Calculated properties

Q: What does r²SCAN+rVV10 give for the (113) surface of CuAu-ordered Ga2AsP (P-4m2)?
A: The γ_surf is 1.11 J/m^2.

Q: What does r2SCAN give for a (0001) slab of La₃CuGeS₇ (P6₃) (remark: may be polar)?
A: The γ_surf is 0.77 J/m^2.

Q: What does r2SCAN give for a (100) slab of Fe-Co compound Fe₅Co₄ (I4/mmm)?
A: The γ_surf is 2.88 J/m^2.

Task: estimate the r2SCAN result for a (112) slab of Co-Ga compound Co₅Ga₆ (Immm).
Answer: γ_surf 1.63 J/m^2

Task: estimate the r2SCAN result for a (010) slab of strontium magnesium zinc sulfide SrMg₈Zn₁₅S₂₄ (P1).
Answer: γ_surf 0.41 J/m^2

Q: What does r2SCAN give for the (102) surface of CuZn2InSe4 (I-42m)?
A: The γ_surf is 0.44 J/m^2.

Q: What does r²SCAN+U+rVV10 give for a (110) slab of Cs₂NaMoCl₆ double perovskite?
A: The γ_surf is 0.35 J/m^2.

Task: estimate the r2SCAN result for a (301) slab of praseodymium indium germanide Pr₂InGe₂ (P4/mbm).
Answer: γ_surf 0.93 J/m^2